{"compound": "ordered Ga0.125Al0.875N", "space_group": "Cm", "system": "Pd_Al defect, an ordered alloy, on the 2a site with 4 N neighbours at a mean 1.90 Å", "method": "DD-RSH-CAM", "distance from the Pd atom to its nearest neighbour, N (charge -1) [Å]": 2.13, "displacement of the Pd atom from the lattice site (charge -1) [Å]": 0.04, "distance from the Pd atom to its nearest neighbour, N (charge -2) [Å]": 2.17, "displacement of the Pd atom from the lattice site (charge -2) [Å]": 0.25, "distance from the Pd atom to its nearest neighbour, N (charge -3) [Å]": 2.20, "displacement of the Pd atom from the lattice site (charge -3) [Å]": 0.40}